Within r2SCAN, tetragonal LiNi$_{2}$P$_{2}$ (I4/mmm) is found to have a lowest optical phonon frequency at Γ (imaginary shown as negative) of 168.1 cm-1. Within PBEsol, AlNbO4 (Cmmm) (-3% uniaxial strain along [100]) is found to have a lowest optical phonon frequency at Γ (imaginary shown as negative) of -132.8 cm-1. orthorhombic Br₂Cl₂Cs₂Pt (No. 25) (biaxially strained by -3% in the (001) plane) was studied in HISS, where its lowest optical phonon frequency at Γ (imaginary shown as negative) equals 49.62 cm-1. InTe (C2/m) (on the lattice of InSe) was studied in HSE06+D3(BJ), where its lowest optical phonon frequency at Γ (imaginary shown as negative) equals 19.02 cm-1. Within HSE06, α-ThSi2-type lanthanum digermanide is found to have a lowest optical phonon frequency at Γ (imaginary shown as negative) of 64.30 cm-1. tetragonal Sn$_{4}$CGe$_{3}$ (P-4m2) was studied in HSE06, where its lowest optical phonon frequency at Γ (imaginary shown as negative) equals 48.70 cm-1. Within rVV10, rhombohedral ordered Zr$_{0.25}$Ti$_{0.75}$S$_{2}$ (R-3m) is found to have a lowest optical phonon frequency at Γ (imaginary shown as negative) of -117.4 cm-1. Cd3Hg2Se5 (R3m) (-1% biaxial strain in the (10-10) plane) was studied in Stillinger-Weber (force field), where its lowest optical phonon frequency at Γ (imaginary shown as negative) equals 31.42 cm-1. tetragonal Mg$_{2}$Pt$_{4}$Ag$_{2}$B (I4/mmm) was studied in PBEsol, where its lowest optical phonon frequency at Γ (imaginary shown as negative) equals 63.28 cm-1, its phonon-limited in-plane resistivity ρ$_{ab}$ at 300 K equals 9.391 uOhm cm, its ρ$_{ph}$(300 K) along c equals 6.123 uOhm cm, its λ$_{ep}$ equals 0.188 and its electron MFP at 300 K equals 20.59 nm. T′-lanthanum cuprate was studied in PBEsol, where its lowest optical phonon frequency at Γ (imaginary shown as negative) equals 123.4 cm-1. YInF4 (C2/c) was studied in PBEsol, where its lowest optical phonon frequency at Γ (imaginary shown as negative) equals 38.28 cm-1, its orientationally averaged electronic relative permittivity ε$_{r}$,∞ equals 2.939 and its zero-frequency electronic refractive index (directional average) equals 1.714. TiWSi2C4 (P3m1) was studied in r2SCAN, where its lowest optical phonon frequency at Γ (imaginary shown as negative) equals 83.83 cm-1. Zn2Si (Fm-3m) was studied in r2SCAN, where its lowest optical phonon frequency at Γ (imaginary shown as negative) equals 135.7 cm-1. monoclinic RbAgSb₂S₄ (No. 5) (using the RbKSb₂S₄ cell parameters) was studied in MACE-MPA-0 (machine-learned potential) (remark: doubtful: a control may not isolate what it is meant to, or may not be quite as described), where its lowest optical phonon frequency at Γ (imaginary shown as negative) equals -70.46 cm-1. tetragonal Rb$_{2}$NaZnF$_{6}$ (I4/mmm) (lattice fixed to that of K$_{2}$NaZnF$_{6}$) was studied in r2SCAN, where its lowest optical phonon frequency at Γ (imaginary shown as negative) equals 103.1 cm-1. monoclinic CsRbK$_{2}$Br$_{4}$ (P2/m) (lattice fixed to that of CsRbK$_{2}$Cl$_{4}$) was studied in HSE06, where its lowest optical phonon frequency at Γ (imaginary shown as negative) equals 27.23 cm-1.